formula  symmetry  theory  density of states N(E) averaged over approximately EF ± 0.2 eV [states/eV per atom]
MgIr8  I4/mmm  HSEsol  0.657